Formula, Space group, Case, Functional, Remark, Result, experiment
stannite Cu2CdSnSe4, -, "-2.4% biaxial strain in the (001) plane, other dimensions held", PET-OMAD-S (machine-learned potential), -, minimum optical phonon frequency ω_min at the Γ point (imaginary modes negative) 36.56 cm^-1, -
4H-SiC, -, -, SCAN, doubtful: it includes the strain energy of another functional's geometry, formation energy per atom -0.31 eV/atom, formation enthalpy -66.6 kJ/mol (4H)
orthorhombic BaTiO3, -, -2.4% biaxial strain in the (001) plane, GW (G0W0 from PBE), -, calculated band gap 3.58 eV, unstrained BaTiO3 (P4mm): band gap 3.23 eV
Sn2GeSiO8, R3m, -, PBEsol, -, calculated minimum vertical band gap 2.363 eV, -
Sc2InGaO6, Cm, +1.5% uniaxial strain along [010], MACE-MPA-0 (machine-learned potential), -, average volume per atom 12.7 A^3/atom, -
Zr2Ta3C5, C2/m, +2.25% biaxial strain in the (001) plane, PBE, -, electronic DOS in a window of about ±0.2 eV centered on the Fermi energy 0.295 states/eV per atom, -
LuScO3, P3m1, -, PBEsol, -, minimum optical phonon frequency ω_min at the Γ point (imaginary modes negative) 149.6 cm^-1; mean high-frequency relative permittivity 4.765; polarization-averaged long-wavelength refractive index 2.183; double refraction (ne − no) -0.067, -
SrMnTiSe4, Imma, -, PET-OMat-S (machine-learned potential), without LO-TO splitting, highest Γ-point phonon frequency 233 cm^-1, -
HfZr2NbN4, R3m, -1.5% uniaxial strain along [0001], PBEsol, -, average volume per atom 11.3 A^3/atom, -
GaGe2SbSe5, P3m1, -, LDA, -, formation energy per atom -0.28 eV/atom, -
Ga4Al2N5P, P3m1, -, PBEsol, -, electronic DOS in a window of about ±0.4 eV centered on the Fermi energy 0.054 states/eV per atom, -
MgZn3O4, P3m1, -2% biaxial strain in the (0001) plane, r²SCAN, -, average volume per atom 11.6 A^3/atom, -
Lu4PdGe8, Pmm2, at 5 GPa, PBE, -, electronic DOS in a window of about ±0.4 eV centered on the Fermi energy 0.344 states/eV per atom, -
ZnSnO2, P4mm, -, revPBE, -, calculated band gap 1.54 eV, -
AlBNSb, P3m1, -, rev-vdW-DF2, without LO-TO splitting, highest Γ-point phonon frequency 831 cm^-1, -
RuPt, P4/mmm, -, MACE-MPA-0 (machine-learned potential), -, minimum optical phonon frequency ω_min at the Γ point (imaginary modes negative) 143.0 cm^-1, -
Lu2InGaSe6, P-3m1, on the lattice of Sc2InGaSe6, r²SCAN, -, mean nearest-neighbour (NN) spacing 2.674 Å; ⟨d⟩ from the Lu site to its 5 NNs 2.621 Å, -
Ge2Sc2Te5, P3m1, -, rev-vdW-DF2, -, electronic DOS in a window of about ±0.4 eV centered on the Fermi energy 0.221 states/eV per atom; ΔE relative to the P-3m1 ordered structure (29% unlike pairs) -9.674 meV per atom, -
YSc2As3, P4/mmm, -, PET-MAD-S 1.6 (machine-learned potential), -, bulk modulus 85 GPa, -
BaCaMn2O6, P-6m2, on the lattice of BaSrMn2O6, r²SCAN, -, maximum spin magnetic moment on a single atom 2.841 μ_B, -
Li2FeNiO4, I-4m2, -0.8% biaxial strain in the (110) plane, PBEsol, -, magnetic moment 0.41 μB/atom, -
Mg3Cd2Zn3O8, P3m1, +1.5% uniaxial strain along [1-100], PBE, -, a 3.389 Å; cell length c 21.77 Å; crystallographic density Dx 4.821 g/cm³; mean nearest-neighbour (NN) spacing 2.014 Å; minimum first-shell distance around O 1.982 Å; distance from oxygen to the furthest atom in its first coordination sphere 2.239 Å, -
ZnSnO3, R3m, +2.4% biaxial strain in the (0001) plane, PET-MAD-S 1.6+D3(BJ) (machine-learned potential), without LO-TO splitting, highest Γ-point phonon frequency 578 cm^-1, -
cubic perovskite YAlO3, -, at 15 GPa, LDA, -, calculated band gap 2.88 eV, -